With PBEsol+SOC, we obtain for HfNi6Ge6 [P6/mmm] (+1.5% biaxial strain in the (0001) plane, other dimensions held) a N(E) within ~0.4 eV of E_F of 0.595 states/eV per atom.
With MS2, we obtain for As2PTe3 [P-3m1] a N(E) within ~0.4 eV of E_F of 0.192 states/eV per atom.
With HISS, we obtain for LiCa5Ag5Sn [Imm2] a N(E) within ~0.4 eV of E_F of 0.421 states/eV per atom.
Calculations on Au4Sn2BiSb [Fmmm] with DFT-LDA yield a N(E) within ~0.4 eV of E_F of 0.460 states/eV per atom.
With mTASK, we obtain for KRuO3 [Pm-3m] a N(E) within ~0.4 eV of E_F of 0.672 states/eV per atom.
With DFT-LDA, we obtain for Pt2Ni3TiAl6 [Amm2] (uniaxially strained by +0.75% along [100]) (remark: doubtful: the average over energy may be far from the value at the Fermi level itself, and can even change the other way) a N(E) within ~0.4 eV of E_F of 0.475 states/eV per atom.
Calculations on Ni8AuAgSn2 [P3m1] with DFT (PBEsol) yield a N(E) within ~0.4 eV of E_F of 1.085 states/eV per atom.
Calculations on Ni5AgCu4Bi2 [Cm] (fixed Ni5AgCu4Sn2 cell) with hybrid DFT (HSE06) yield a N(E) within ~0.4 eV of E_F of 0.341 states/eV per atom.
Calculations on HfMo3W2N6 [P3m1] with hybrid DFT (HSE06) yield a N(E) within ~0.4 eV of E_F of 0.304 states/eV per atom.
With r2SCAN+rVV10, we obtain for SnCd7Se4Te4 [Pm] (fixed SnGe7Se4Te4 cell) a N(E) within ~0.4 eV of E_F of 0.134 states/eV per atom.
With HISS, we obtain for Nb6Fe7 [R-3m] (pressure: 8 GPa) a N(E) within ~0.4 eV of E_F of 0.536 states/eV per atom, a DOS spin polarization near E_F of 30.38 % and a maximum local spin moment of 2.929 μB.
Calculations on Sn6TeSe [Pmm2] (+0.8% biaxial strain in the (010) plane) with TM (remark: doubtful) yield a N(E) within ~0.4 eV of E_F of 0.404 states/eV per atom.
With rSCAN, we obtain for Ti5S4Se6 [Cm] (Cm-type order, 50% pairs of dissimilar atoms) a N(E) within ~0.4 eV of E_F of 0.265 states/eV per atom.
Calculations on Mn2Pd4InSn [R-3m] (ferromagnetic (10-10) planes stacked antiferromagnetically) with BEEF-vdW yield a N(E) within ~0.4 eV of E_F of 0.529 states/eV per atom, a maximum local spin moment of 4.067 μB and an E − E_FM (FM-initialized reference) of 45.28 meV per Mn atom.
Calculations on MnGaGe [P4/nmm] (no spin) with r2SCAN-L yield a N(E) within ~0.4 eV of E_F of 0.862 states/eV per atom.
Calculations on CrBi3Se6S2 [C2/m] with vdW-DF2 yield a N(E) within ~0.4 eV of E_F of 0.564 states/eV per atom, a DOS spin polarization near E_F of 13.79 % and a maximum local spin moment of 2.623 μB.
Calculations on W2Pt2S6TeSe [Cm] with GFN1-xTB (tight binding) yield a N(E) within ~0.4 eV of E_F of 0.278 states/eV per atom.
Calculations on Zr3CN2 [P-6m2] with DFT-LDA yield a N(E) within ~0.4 eV of E_F of 0.268 states/eV per atom.
Calculations on InSbSe4 [P2/m] with HISS yield a N(E) within ~0.4 eV of E_F of 0.385 states/eV per atom.
With DFT (r2SCAN), we obtain for HfTiPd2Ni2Al2 [Pmn21] (biaxially strained by +1% in the (001) plane) a N(E) within ~0.4 eV of E_F of 0.645 states/eV per atom, an energy difference ΔE with respect to the unstrained lattice of 1.181 meV/atom and an average in-plane stress (tensile positive) of 1.633 GPa.
Calculations on LiNbIrAl [P-42m] (+1.6% biaxial strain in the (100) plane, other dimensions held) with DFT-LDA yield a N(E) within ~0.4 eV of E_F of 0.265 states/eV per atom.
Calculations on AlAs [I4/mmm] with OFR2 yield a N(E) within ~0.4 eV of E_F of 0.341 states/eV per atom.
Calculations on Sc4SbS2 [Cmcm] (biaxially strained by -4.5% in the (001) plane) with hybrid DFT (HSE06) yield a N(E) within ~0.4 eV of E_F of 0.390 states/eV per atom, an energy difference ΔE with respect to the unstrained lattice of 40.14 meV/atom and an average in-plane stress (tensile positive) of -7.228 GPa.
Calculations on Fe13Ge3 [Pm-3m] (-0.75% uniaxial strain along [110]) with HSEsol yield a N(E) within ~0.4 eV of E_F of 0.345 states/eV per atom, a DOS spin polarization near E_F of -32.68 % and a maximum local spin moment of 3.081 μB.
Calculations on Ga3Al5N7Sb [P3m1] with r2SCAN+D3(BJ) yield a N(E) within ~0.4 eV of E_F of 0.067 states/eV per atom.
Calculations on Ba2CoOsO6 [P4/mmm] (P4/mmm order with 33% unlike pairs) with WC yield a N(E) within ~0.4 eV of E_F of 0.600 states/eV per atom, a DOS spin polarization near E_F of -34.84 % and a maximum local spin moment of 2.243 μB.
With DFT (r2SCAN), we obtain for Ti3VN2 [Imma] a N(E) within ~0.4 eV of E_F of 0.565 states/eV per atom.
With DFT (PBEsol), we obtain for LiZrIrSn [P-43m] a N(E) within ~0.4 eV of E_F of 0.504 states/eV per atom and a relative energy E_rel (reference: F-43m ordering) of 284.1 meV/atom.
With DFT (PBEsol), we obtain for TaTi3O8 [R-3] a N(E) within ~0.4 eV of E_F of 0.625 states/eV per atom, a DOS spin polarization near E_F of 25.65 %, a VRH shear modulus G of 86.58 GPa, a VRH-averaged elastic modulus E of 233.4 GPa, a second-order elastic constant C11 of 390.9 GPa and a second-order elastic constant C12 of 198.1 GPa.
Calculations on FePbGe [P4/mbm] with DFT (PBEsol) yield a N(E) within ~0.4 eV of E_F of 0.709 states/eV per atom, a DOS spin polarization near E_F of -28.54 %, a maximum local spin moment of 1.739 μB and a relative energy E_rel (reference: Ima2 ordering) of -9.694 meV/atom.
Calculations on RhSn2 [Pnma] with DFT (r2SCAN) yield a N(E) within ~0.4 eV of E_F of 0.448 states/eV per atom and a structural energy difference relative to the Fddd form of 75.27 meV/atom.
Calculations on VCo5Ga6 [Immm] (biaxially strained by +2% in the (010) plane) with DFT (r2SCAN) yield a N(E) within ~0.4 eV of E_F of 0.469 states/eV per atom, a DOS spin polarization near E_F of 9.16 % and a maximum local spin moment of 1.749 μB.